First-principles data

reaction Ti(CH3)2Cp2* + H* → Ti(CH3)Cp2* + CH4* on N/Ti-terminated TiN(100) by harmonic transition-state theory on r2SCAN+rVV10//rev-vdW-DF2 (remark: the same calculation in rev-vdW-DF2 missed its lab check on barriers) => log10(k_f/s⁻¹) at 200 °C, per site at unit coverages 3.2, log10(k_f/s⁻¹) at 300 °C, per site at unit coverages 4.9, log10(k_f/s⁻¹) at 400 °C, per site at unit coverages 6.0, log10 of the reverse reaction rate per site in s⁻¹ at unit coverages and 300 °C -8.5
the reaction cyclo[C(CH3)CH2CH2CH2CH2]* → cyclo[C(CH3)CH2CH2CH2CH]* + H* on Ir(100) by harmonic transition-state theory on RPBE//rev-vdW-DF2 => log10 of the rate constant of the forward reaction in s⁻¹ at 200 °C 10.2, log10 of the rate constant of the forward reaction in s⁻¹ at 300 °C 10.7, log10 of the rate constant of the forward reaction in s⁻¹ at 400 °C 11.0, log10 of the reverse reaction rate per site in s⁻¹ at unit coverages and 300 °C 5.5
the reaction Ru(CH3)Cp(CO)2* → RuCp(CO)2* + CH3* on Ru(0001) precovered with 7.5 NH per nm², 1.59 nm² cell by harmonic transition-state theory on rev-vdW-DF2 (remark: this method missed its lab check on clean surfaces' barriers; the layer has a lower arrangement that the search missed; may be too fast, as any rise to the separated fragments isn't counted) => log10 of the rate constant of the forward reaction in s⁻¹ at 200 °C 2.3, log10 of the rate constant of the forward reaction in s⁻¹ at 300 °C 4.1, log10 of the rate constant of the forward reaction in s⁻¹ at 400 °C 5.4, log10 γ (reaction probability per gas-phase collision with the surface, no blocking by the layer, 300 °C) 0.0
Mo(C₆H₆)(CO)₃* → Mo(C₆H₆)(CO)₂* + CO* on NH/Mo(110) (NH precoverage = 9.1 nm⁻²), supercell area of 1.75 nm² by harmonic transition-state theory on RPBE//rev-vdW-DF2 (remark: the layer rearranges into a lower form than its reference; the barrier may be too high, as the path starts above the reactants' lowest state; counts from the reactant's rearranged layer; the top may be too high, as its layer is in a higher form than the reactant's; may be too fast, as any rise to the separated fragments isn't counted) => log10 of the rate constant of the forward reaction in s⁻¹ at 200 °C -0.5, log10 of the rate constant of the forward reaction in s⁻¹ at 300 °C 1.8, log10 of the rate constant of the forward reaction in s⁻¹ at 400 °C 3.4
the reaction N2O* → NO* + N* on Rh(111) precovered with 1.9 (MeCp) per nm², 1.57 nm² cell by harmonic transition-state theory on r2SCAN+rVV10//rev-vdW-DF2 (remark: the same calculation in rev-vdW-DF2 missed its lab check on clean surfaces' barriers; the slab's lower magnetic state isn't used) => log10 of the rate constant of the forward reaction in s⁻¹ at 200 °C 9.4, log10 of the rate constant of the forward reaction in s⁻¹ at 300 °C 9.9, log10 of the rate constant of the forward reaction in s⁻¹ at 400 °C 10.3, log10 of the reverse reaction rate per site in s⁻¹ at unit coverages and 300 °C -6.1, log10 γ (reaction probability per gas-phase collision with the surface, no blocking by the layer, 300 °C) 0.0
cyclo[C(O)CH₂CH₂CHCHCH₂CH₂CH]* → cyclo[C(O)CH₂CH₂CCHCH₂CH₂CH]* + H* on Pt(111) by harmonic transition-state theory on rev-vdW-DF2 (remark: this method missed its lab check on barriers) => log10 of the rate constant of the forward reaction in s⁻¹ at 200 °C 7.4, log10 of the rate constant of the forward reaction in s⁻¹ at 300 °C 8.4, log10 of the rate constant of the forward reaction in s⁻¹ at 400 °C 9.2, log10 of the reverse reaction rate per site in s⁻¹ at unit coverages and 300 °C 6.6
the reaction Al(CH3CH(CH2)CH3)2* + RuCl4* → Al(CH3CH(CH2)CH3)2Cl* + RuCl3* on Al/Ru-terminated RuAl(110) by harmonic transition-state theory on RPBE//rev-vdW-DF2 => log10(k_f/s⁻¹) at 200 °C, per site at unit coverages -0.4, log10(k_f/s⁻¹) at 300 °C, per site at unit coverages 1.8, log10(k_f/s⁻¹) at 400 °C, per site at unit coverages 3.3, log10 of the reverse reaction rate per site in s⁻¹ at unit coverages and 300 °C 4.9
SiHCl₃* → SiHCl₂* + Cl* on Si-terminated Mo₃Si(110) with 8.9 Si/nm² preadsorbed, supercell area of 1.35 nm² by harmonic transition-state theory on r2SCAN+rVV10//rev-vdW-DF2 (remark: the same calculation in rev-vdW-DF2 missed its lab check on clean surfaces' barriers) => log10 of the rate constant of the forward reaction in s⁻¹ at 200 °C 4.0, log10 of the rate constant of the forward reaction in s⁻¹ at 300 °C 5.3, log10 of the rate constant of the forward reaction in s⁻¹ at 400 °C 6.3, log10 of the reverse reaction rate per site in s⁻¹ at unit coverages and 300 °C -3.6, common logarithm of the reaction probability per molecule striking the surface from the gas at 300 °C -6.8
the reaction AlH(CH2CHCH2)* → Al(CH2CHCH2)* + H* on Al-terminated NiAl(100) by harmonic transition-state theory on rev-vdW-DF2 (remark: this method missed its lab check on barriers) => log10 of the rate constant of the forward reaction in s⁻¹ at 200 °C 9.4, log10 of the rate constant of the forward reaction in s⁻¹ at 300 °C 10.2, log10 of the rate constant of the forward reaction in s⁻¹ at 400 °C 10.7, log10 of the reverse reaction rate per site in s⁻¹ at unit coverages and 300 °C 8.4
the reaction C2H2* → 2 CH* on Si/Ti-terminated C54-TiSi2(131) (axes a < b < c) by harmonic transition-state theory on r2SCAN+rVV10//rev-vdW-DF2 (remark: the same calculation in rev-vdW-DF2 missed its lab check on barriers) => log10 of the rate constant of the forward reaction in s⁻¹ at 200 °C 2.0, log10 of the rate constant of the forward reaction in s⁻¹ at 300 °C 4.0, log10 of the rate constant of the forward reaction in s⁻¹ at 400 °C 5.4, log10 of the reverse reaction rate per site in s⁻¹ at unit coverages and 300 °C 1.1, common logarithm of the reaction probability per molecule striking the surface from the gas at 300 °C 0.0
reaction Si(CH₃)(CHCH₂)* → SiCH₃* + CH₂CH* on Al/Cu-terminated η2-CuAl(001) (axes b < c < a) by harmonic transition-state theory on rev-vdW-DF2 (remark: this method missed its lab check on barriers) => log10 of the rate constant of the forward reaction in s⁻¹ at 200 °C 1.8, log10 of the rate constant of the forward reaction in s⁻¹ at 300 °C 4.0, log10 of the rate constant of the forward reaction in s⁻¹ at 400 °C 5.5, log10 of the reverse reaction rate per site in s⁻¹ at unit coverages and 300 °C 5.2
elementary reaction MoBr₄(ads) + SiCl₃(ads) → MoBr₃(ads) + SiBrCl₃(ads) on Si-terminated hex-MoSi₂(101̄1) by harmonic transition-state theory on rev-vdW-DF2 (remark: this method missed its lab check on barriers; the surface itself rearranges) => log10(k_f/s⁻¹) at 200 °C, per site at unit coverages -6.4, log10(k_f/s⁻¹) at 300 °C, per site at unit coverages -3.1, log10(k_f/s⁻¹) at 400 °C, per site at unit coverages -0.7, log10 of the reverse reaction rate per site in s⁻¹ at unit coverages and 300 °C 0.1
the reaction Ta(CH3O)5(NH3)* → Ta(CH3OH)(CH3O)4(NH2)* on N-terminated ε-TaN(10-11) by harmonic transition-state theory on RPBE//rev-vdW-DF2 (remark: the barrier may be too low, as DFT didn't follow the whole path; a much lower path may exist) => log10 of the rate constant of the forward reaction in s⁻¹ at 200 °C -7.4, log10 of the rate constant of the forward reaction in s⁻¹ at 300 °C -3.9, log10 of the rate constant of the forward reaction in s⁻¹ at 400 °C -1.4, lg(k_rev/s⁻¹) at 300 °C -0.9
cyclo[CH(SiI)CHCHCHCH]* → cyclo[CH(Si)CHCHCHCH]* + I* on Co/Si-terminated CoSi₂(110) by harmonic transition-state theory on rev-vdW-DF2 (remark: this method missed its lab check on barriers) => log10 of the rate constant of the forward reaction in s⁻¹ at 200 °C 12.6, log10 of the rate constant of the forward reaction in s⁻¹ at 300 °C 12.9, log10 of the rate constant of the forward reaction in s⁻¹ at 400 °C 13.1, log10 of the reverse reaction rate per site in s⁻¹ at unit coverages and 300 °C 8.5
dissociation of adsorbed CH₂N(CH₂)CH₂CH₂N into CH₂CH₂N(CH₂)CH₂* and N* on Al-terminated Ni₂Al₃(101̄1) by harmonic transition-state theory on optB88-vdW//rev-vdW-DF2 (remark: the same calculation in rev-vdW-DF2 missed its lab check on barriers) => log10 of the rate constant of the forward reaction in s⁻¹ at 200 °C 0.9, log10 of the rate constant of the forward reaction in s⁻¹ at 300 °C 3.1, log10 of the rate constant of the forward reaction in s⁻¹ at 400 °C 4.7, log10 of the reverse reaction rate per site in s⁻¹ at unit coverages and 300 °C -4.7
Al(CH₃)₃F* + ZrF₃* → Al(CH₃)₂F* + Zr(CH₃)F₃* on the Al-terminated (110) surface of D0₂₃ ZrAl₃ by harmonic transition-state theory on optB88-vdW//rev-vdW-DF2 (remark: the same calculation in rev-vdW-DF2 missed its lab check on barriers; the saddle is only one stage's, and another may be higher; DFT didn't follow the whole path) => log10(k_f/s⁻¹) at 200 °C, per site at unit coverages 9.3, log10(k_f/s⁻¹) at 300 °C, per site at unit coverages 10.0, log10(k_f/s⁻¹) at 400 °C, per site at unit coverages 10.5, log10 of the reverse reaction rate per site in s⁻¹ at unit coverages and 300 °C 3.0
the reaction Al(C2H5)(EtCp)* → Al(C2H5)* + (EtCp)* on Al/Ir-terminated IrAl(110) by harmonic transition-state theory on rev-vdW-DF2 (remark: this method missed its lab check on barriers; an adsorbate's ring lies on the surface, and has nearly left its metal) => log10 of the rate constant of the forward reaction in s⁻¹ at 200 °C 9.4, log10 of the rate constant of the forward reaction in s⁻¹ at 300 °C 10.2, log10 of the rate constant of the forward reaction in s⁻¹ at 400 °C 10.7
Si₃H₈* → SiH₃SiHSiH₃* + H* on Si-terminated NbSi₂(101̄2) with 13.7 Si/nm² preadsorbed, supercell area of 1.53 nm² by harmonic transition-state theory on optB88-vdW//rev-vdW-DF2 (remark: the same calculation in rev-vdW-DF2 missed its lab check on clean surfaces' barriers; the layer has a lower arrangement that the search missed) => log10 of the rate constant of the forward reaction in s⁻¹ at 200 °C 5.4, log10 of the rate constant of the forward reaction in s⁻¹ at 300 °C 6.5, log10 of the rate constant of the forward reaction in s⁻¹ at 400 °C 7.3, log10 of the reverse reaction rate per site in s⁻¹ at unit coverages and 300 °C -1.6, common logarithm of the reaction probability per molecule striking the surface from the gas at 300 °C -3.9
reaction [CH3][N]1[SiH2]2[N]([CH3])[C]12[CH3]* → [CH3][N]1[SiH]2[N]([CH3])[C]12[CH3]* + H* on Ni/Si-terminated NiSi(010) (axes b < a < c) by harmonic transition-state theory on RPBE//rev-vdW-DF2 (remark: a bond is so stretched that an adsorbate may be little more than its pieces) => log10 of the rate constant of the forward reaction in s⁻¹ at 200 °C 11.7, log10 of the rate constant of the forward reaction in s⁻¹ at 300 °C 12.0, log10 of the rate constant of the forward reaction in s⁻¹ at 400 °C 12.2
reaction ZrF* + H* → Zr* + HF* on Si-terminated ZrSi2(021) (axes c < a < b) by harmonic transition-state theory on r2SCAN+rVV10//rev-vdW-DF2 (remark: the same calculation in rev-vdW-DF2 missed its lab check on barriers; the saddle is only one stage's, and another may be higher; DFT didn't follow the whole path) => log10(k_f/s⁻¹) at 200 °C, per site at unit coverages -16.7, log10(k_f/s⁻¹) at 300 °C, per site at unit coverages -11.4, log10(k_f/s⁻¹) at 400 °C, per site at unit coverages -7.7, log10 of the reverse reaction rate per site in s⁻¹ at unit coverages and 300 °C 12.0